When tetragonal CdZn4Se5 [I-4m2] is calculated with DFT (r2SCAN), the electron mass (in the ab plane) is 0.13 m_e and the electron mass (along c) is 0.13 m_e. When monoclinic C4H8ClN3O [P21/c] is calculated with r2SCAN+rVV10, the electron mass (along b) is 1.9 m_e, the electron mass (at 16° from c) is 7.7 m_e and the electron mass (at 16° from the normal to the bc plane) is 40 m_e. When rhombohedral SmHIBr [R3m] is calculated with r2SCAN+rVV10, the electron mass (in the ab plane) is 1.4 m_e and the electron mass (along c) is 0.72 m_e. We ran r2SCAN+rVV10 on SrInSe2 [P1] and found that its electron mass (at 18° from a) is 0.18 m_e, its electron mass (at 17° from the normal to the ab plane) is 0.34 m_e and its electron mass (at 5° from b) is 0.68 m_e.